1T-LiTiS2 (P-3m1, no. 164) was studied in LDA, where its density of states within about 0.4 eV of the Fermi level equals 0.502 states/eV per atom.
Within AM05, VRu2Zn intermetallic (P4/mmm, no. 123) is found to have a density of states within about 0.4 eV of the Fermi level of 0.716 states/eV per atom.